[MACE-MPA-0 (machine-learned potential)] TiWNbC3 (#156): lowest optical phonon at the zone centre (negative if imaginary) = 65.38 cm⁻¹
[r2SCAN+D3(BJ)] C8H5NiS5 (P21), at 1.5 GPa: lowest optical phonon at the zone centre (negative if imaginary) = 27.62 cm⁻¹
[PBEsol] IrAuCd2In2 (#123): lowest optical phonon at the zone centre (negative if imaginary) = 16.66 cm⁻¹
[PBEsol] Ru2CuAl3 (#123): lowest optical phonon at the zone centre (negative if imaginary) = 118.4 cm⁻¹
[PBEsol] Ba4AsSe3 (#221): lowest optical phonon at the zone centre (negative if imaginary) = 45.79 cm⁻¹
[PET-OMat-S (machine-learned potential)] MoIr3Co2 (#187): lowest optical phonon at the zone centre (negative if imaginary) = 61.85 cm⁻¹
[PBEsol] VCuSn2 (#123) (remark: not the ground state; doubtful): lowest optical phonon at the zone centre (negative if imaginary) = -34.13 cm⁻¹
[PET-OMAD-S (machine-learned potential)] La3RhPd2Ga3 (#189): lowest optical phonon at the zone centre (negative if imaginary) = 72.93 cm⁻¹